LaOCl(001)/Fe(100) interface
functional: r²SCAN+rVV10
remark: an idealized interface; this method failed its lab check
relaxed-ion inverse interface capacitance: 0.1 m²/F
relaxed-ion EOT penalty: 0.0 angstrom

MoSeTe on WTeSe
functional: r²SCAN+rVV10
binding energy Eb: 17.58 meV Å⁻²
interlayer distance: 3.733 angstrom
interface dipole energy: -0.083 eV

Ge(001)–ScNiGa2 interface
functional: r²SCAN with HSE06 band edges
remark: this method failed its lab check
Schottky barrier height for electrons: 0.37 eV
Schottky barrier height for holes: 0.28 eV

film of Cu2GeTe3(121) on SnO2(101)
functional: r²SCAN+rVV10 with HSE06 band edges
remark: this method failed a lab check: a barrier's change between two metals on one substrate
Schottky barrier height for electrons: -0.12 eV
Schottky barrier height for holes: 2.98 eV

ZrO2/CdNb interface
functional: r²SCAN with HSE06 band edges
remark: a learned potential made the glass; doubtful
Schottky barrier height for holes: 4.043 eV

ZnSnP2(100)/InGaP2(001) [zincblende (100)] interface, coincidence cell 2
functional: r²SCAN+rVV10 with dielectric-dependent hybrid r²SCAN band edges
remark: not checked against measurements
valence band offset of the film with respect to the substrate: 0.10 eV
conduction band offset of the film with respect to the substrate: -0.02 eV

β-Al0.75Ga1.25O3–β-Al1.25Ga0.75O3 heterointerface on β-Ga2O3(010)
functional: a dielectric-dependent hybrid with spin–orbit coupling
remark: this method failed a lab check: barrier for holes
valence band offset of the first layer with respect to the second layer: 0.069 eV

GaAs(110)/ZnSnAs2(110) interface
functional: r²SCAN+rVV10 with dielectric-dependent hybrid r²SCAN band edges
remark: not checked against measurements
valence band offset of the film with respect to the substrate: -0.16 eV
conduction band offset of the film with respect to the substrate: 0.57 eV

amorphous B0.7Y0.3O1.5 on GaN
functional: DFT-r2SCAN
remark: a learned potential made the glass
insulator mass density ρ: 3.009 g/cm3
insulator's high-frequency relative permittivity ε∞: 2.673

GaAs–Al0.8125Ga0.1875P heterointerface on GaAs(001)
functional: HSE06 with spin–orbit coupling
conduction band offset of the second layer with respect to the first layer: -0.240 eV
valence band offset of the first layer with respect to the second layer: 0.789 eV
calculated Eg(first layer): 1.304 eV
calculated Eg(second layer): 1.853 eV

ZrO2/FeW interface
functional: r²SCAN with HSE06 band edges
remark: a learned potential made the glass; doubtful
Schottky barrier height for holes: 3.745 eV

BaAu2O4(112)/NiF2(110) interface
functional: r²SCAN+rVV10 with HSE06 band edges
valence band offset of the film with respect to the substrate: 1.18 eV
conduction band offset of the film with respect to the substrate: -1.80 eV

film of ScAl3(110) on CuRhO2(01-12)
functional: r²SCAN+rVV10 with HSE06 band edges
remark: this method failed a lab check: a barrier's change between two metals on one substrate
Schottky barrier height for electrons: 1.21 eV
Schottky barrier height for holes: 1.08 eV

F-43m ZnTe(110) on F-43m AlSb(110)
functional: r²SCAN+rVV10 with HSE06 band edges
valence band offset of the film with respect to the substrate: -0.38 eV

In replacing Si at the interface between Si(110) and SiO2, abrupt interface structure, 1.59 × 10¹⁴ atoms per square centimeter
functional: DFT-HSE06
remark: energies inside the insulator are largely the cost of charging the slab; an idealized interface; this method failed its lab check
E(Si site, interior of Si) − E(main interface site): 0.21 eV
ΔE (substituting for Si in Si atomic layer 3, relative to the main interface site): 0.00 eV
ΔE (substituting for Si in Si atomic layer 2, relative to the main interface site): 0.01 eV

La2Zr2O7(110)/c-BN(110) interface
functional: r²SCAN+rVV10
interface separation energy: 1.06 J/m^2
shortest interfacial contact distance: 1.46 angstrom
interface dipole potential: -2.21 eV

Ir(111)/BaO-terminated BaZrO3(001) stack
functional: r²SCAN+rVV10
interfacial distance: 2.62 angstrom

TiN(001)/TiSi(110) stack
functional: r²SCAN+rVV10
work of interfacial separation per unit area: 1.84 J/m^2
work of adhesion (limited to the metal's work of cohesion): 1.84 J/m^2
Young–Dupré contact angle: 88 deg
interfacial distance: 1.95 angstrom

Al2O3/largely disordered Ba3Be interface, with 4.5 O/nm² at the interface
functional: r²SCAN with HSE06 band edges
remark: a learned potential made the glass; doubtful
Schottky barrier height for holes: 5.206 eV

Cd0.5Mg0.5Te–InSb heterointerface on InSb(110)
functional: HSE06 with spin–orbit coupling
valence band offset of the first layer with respect to the second layer: -1.090 eV
calculated Eg(first layer): 2.039 eV
calculated Eg(second layer): 0.077 eV

Pt2Ge(10-11)/RbO(011) interface
functional: r²SCAN+rVV10
remark: this method failed a lab check: work of separation
interface separation energy: 0.63 J/m^2

HfO2/Zn3Pt interface
functional: DFT-r2SCAN
remark: a learned potential made the glass
separated-electrode WF: 4.203 eV
work of separation W_sep without relaxation: 1.250 J/m^2

Ta(110)/MgTiO3(0001) stack
functional: r²SCAN+rVV10
remark: this method failed a lab check: a work of adhesion's change between two substrates
work of interfacial separation per unit area: 1.93 J/m^2
work of adhesion (limited to the metal's work of cohesion): 1.93 J/m^2
Young–Dupré contact angle: 109 deg

F-43m InAs(100) on F-43m InP(100), fit 2
functional: r²SCAN+rVV10 with dielectric-dependent hybrid r²SCAN band edges
valence band offset of the film with respect to the substrate: 0.43 eV

Co2MnGa(110)/YScO3(001) interface
functional: r²SCAN+rVV10
shortest interfacial contact distance: 1.93 angstrom
interface dipole potential: 1.51 eV

amorphous Ho0.8Zr0.2O1.37N0.15 on GaN
functional: r²SCAN with hybrid band edges
remark: a learned potential made the glass; 4f levels left out
valence band offset (hole barrier): 0.197 eV

P63/mmc WSe2(0001) on Fdd2 Au2O3(100)
functional: r²SCAN+rVV10 with HSE06 band edges
valence band offset of the film with respect to the substrate: 1.53 eV
conduction band offset of the film with respect to the substrate: 0.44 eV

film of Ti2AlN(0001) on GaTe(20-1)
functional: r²SCAN+rVV10 with HSE06 band edges
remark: this method failed a lab check: a barrier's change between two metals on one substrate
Schottky barrier height for electrons: 1.14 eV
Schottky barrier height for holes: 0.51 eV

HfSiO4/NbSn interface
functional: DFT-r2SCAN
remark: a learned potential made the glass; this method failed a lab check: effective work function on HfO₂
effective work function: 4.735 eV

VSb2 on 4H-SiC(000-1)
functional: r²SCAN with HSE06 band edges
remark: this method failed its lab check
Schottky barrier height for electrons: 1.67 eV
Schottky barrier height for holes: 1.46 eV

Pt(111)/ZnTiO3(0001) stack
functional: r²SCAN+rVV10
remark: this method failed a lab check: a work of adhesion's change between two substrates
work of interfacial separation per unit area: 1.12 J/m^2
work of adhesion (limited to the metal's work of cohesion): 1.12 J/m^2
Young–Dupré contact angle: 118 deg

Pm-3m CoAl(110) on Pmc21 InGaN2(100) [wurtzite (11-20)]
functional: r²SCAN+rVV10
remark: this method failed a lab check: work of separation
interface separation energy: 2.22 J/m^2